{"compound": "LiMn2N2", "space_group": "R-3m", "method": "DFT-r2SCAN", "D_calc [g cm⁻³]": 4.90, "energy relative to competing phases [meV/atom]": 57, "cohesive energy of the solid [eV/atom]": 4.08, "N(EF) [per eV per atom]": 0.27}
{"compound": "rhombohedral UTa2NbC4", "space_group": "R-3m, no. 166", "method": "DFT-r2SCAN", "remark": "the magnetic order is undecided", "maximum local moment m_max [Bohr magnetons]": 1.08, "saturation magnetisation μ_0M_s [T]": 0.16, "abs(P(EF)) [%]": 29, "energy gain of the FM state over the most stable alternative spin configuration [meV per magnetic atom]": 2}
{"compound": "Lu4Nb2O11", "space_group": "P-1", "method": "DFT-PBE", "formation enthalpy [eV/atom]": -3.2}
{"compound": "monoclinic Li2YBiI6", "space_group": "P2_1/m, no. 11", "method": "r2SCAN+D4", "mean atomic volume [A^3/atom]": 37}
{"compound": "tetragonal LuFeCo", "space_group": "P4_122, no. 91", "method": "DFT-r2SCAN", "maximum local moment m_max [Bohr magnetons]": 2.66, "saturation magnetisation μ_0M_s [T]": 0.83, "abs(P(EF)) [%]": 32, "energy gain of the FM state over the most stable alternative spin configuration [meV per magnetic atom]": 186}
{"compound": "tetragonal LiMn2F5", "space_group": "I-42m, no. 121", "method": "DFT-r2SCAN", "mean atomic volume [A^3/atom]": 12}
{"compound": "hexagonal Ta3AlC2", "space_group": "P6_3/mmc, no. 194", "method": "r2SCAN, from the Fermi surface", "average plasma frequency [eV]": 1.75}
{"compound": "rhombohedral potassium nonachlorodimolybdate(III)", "space_group": "R3, no. 146", "method": "DFT-r2SCAN", "formation enthalpy [eV/atom]": -1.7}
{"compound": "tetragonal Cr2TcO6", "space_group": "P4_2/mnm, no. 136", "method": "r2SCAN+U", "D_calc [g cm⁻³]": 5.43, "energy relative to competing phases [meV/atom]": -29, "N(EF) [per eV per atom]": 0.16}
{"compound": "monoclinic Na5Au4O8F", "space_group": "C2/m, no. 12", "method": "DFT-r2SCAN", "mean atomic volume [A^3/atom]": 13}
{"compound": "In3MoBr5", "space_group": "C2/m", "method": "r2SCAN+U", "magnetic moment [μB per atom]": 0.0}
{"compound": "MnFe2Ni4Sb4", "space_group": "P-42m", "method": "DFT-r2SCAN", "D_calc [g cm⁻³]": 7.54, "cohesive energy of the solid [eV/atom]": 3.90, "N(EF) [per eV per atom]": 0.249}